Simulation summary

Task: estimate the optB88-vdW on rev-vdW-DF2 geometries result for an ordered monolayer of the alcohol C18H38O (R-OH → RO* + ½ H2, R = octadecyl) on clean Cu(100) single-crystal surface (packing density 5.26 molecules/nm², 2 per supercell) (remark: not checked against measurements; noisy by about 0.05 eV).
Answer: work function of the bare surface 4.83 eV

Task: estimate the r2SCAN+rVV10 on rev-vdW-DF2 geometries result for an ordered monolayer of the amine C6H7N (R-NH2 → RNH2*, R = phenyl) on bare CoSi2(111), ending in a Si-Co-Si trilayer (packing density 3.28 molecules/nm², 2 per supercell) (remark: not checked against measurements).
Answer: work function of the bare surface 5.34 eV

Task: estimate the rev-vdW-DF2 result for an ordered monolayer of the sulfonic acid C18H38O3S (R-SO3H → RSO3* + ½ H2, R = octadecyl) on bare Al(111) (4.84 molecules per nm², 1 per cell) (remark: not checked against measurements).
Answer: work function of the bare surface 4.32 eV

Q: What does optB88-vdW on rev-vdW-DF2 geometries give for an ordered monolayer of the thiol C11H22S (R-SH → RS* + ½ H2, R = undec-10-enyl) on clean Ir(111) single-crystal surface (packing density 4.49 molecules/nm², 2 per supercell) (remark: not checked against measurements; noisy by about 0.05 eV)?
A: The work function of the bare surface is 5.77 eV.